With DFT-PBEsol, we obtain for InGeP (P63mc) an average volume per atom of 20.9 A^3/atom. With PET-OMAD-S+D3(BJ) (machine-learned potential), we obtain for CdHg3S4 (R3m) an average volume per atom of 24.4 A^3/atom.